Calculated properties

Nd2Ni7P4 [Pmn21] by GGA-PBEsol → plasma frequency along the a axis 2.2 eV, plasma frequency along the b axis 1.6 eV, plasma frequency ωp along c 2.1 eV